Calculated properties

formula  symmetry  system  functional  remark  surface energy [J/m²]
Mg$_{4}$Te$_{3}$Se  #121  (110)-oriented surface  r2SCAN+rVV10  -  0.50
AgCuZnGeTe4  I-4  (100) surface  r²SCAN  -  0.52
trigonal SrPbLa8Si6O26(01-11)  P3  -  r²SCAN  -  1.17
Cu$_{16}$Cd$_{8}$Si$_{8}$TeSe$_{24}$S$_{7}$  #8  (001)-oriented surface  r²SCAN  -  0.37
MgIn3  Pm-3m  (111) surface  r2SCAN+rVV10  -  0.56
Ti$_{2}$MoIr  #225  (111)-oriented surface  LDA  -  3.17
C15b CaMgNi$_{4}$  -  (211)-oriented surface  r²SCAN  -  1.58
Ca$_{3}$Ga$_{3}$N$_{5}$  #2  (21$\bar{2}$)-oriented surface  r²SCAN  -  1.15
TbNi2Ge2  I4/mmm  (001)-oriented surface, no spin  r²SCAN  -  1.51
Ta$_{5}$S$_{2}$  #139  (001)-oriented surface  rev-vdW-DF2  -  0.36
Ti$_{4}$GaN$_{2}$  #63  (001)-oriented surface  r²SCAN  -  2.21
KMgSbTe$_{3}$  #11  (10$\bar{2}$)-oriented surface  r2SCAN+rVV10  -  0.35
SrBi$_{3}$Fe$_{3}$TiO$_{12}$  #146  (10$\bar{1}$7)-oriented surface  r2SCAN+U  -  0.98
Li$_{2}$Ag$_{4}$In$_{3}$  #12  (110)-oriented surface  r²SCAN  -  0.66
Sc2Pt  Pnma  (201) surface  r²SCAN  -  1.41
CsPb$_{2}$I$_{5}$  #140  (103)-oriented surface  r2SCAN+rVV10  -  0.23
AgZn2AlS4  I-42m  (101) surface  r²SCAN  may be polar  0.79
MnCoAl$_{5}$  #123  (113)-oriented surface  r²SCAN  -  1.48
Li$_{3}$SbS$_{4}$  #31  (230)-oriented surface  r²SCAN  -  0.26
heterogenite (CoO$_{2}$H)  #166  (01$\bar{1}$2)-oriented surface, no spin  r²SCAN  -  1.28
InAl$_{2}$Sb$_{3}$  #9  (33$\bar{1}$)-oriented surface  r2SCAN+rVV10  -  0.69
AgZnInTe$_{3}$  #8  (51$\bar{2}$)-oriented surface  r2SCAN+rVV10  -  0.40
ZrRhGe  #62  (210)-oriented surface  r²SCAN  -  1.79
CaNiIn$_{2}$  #63  (170)-oriented surface, no spin  r²SCAN  -  0.85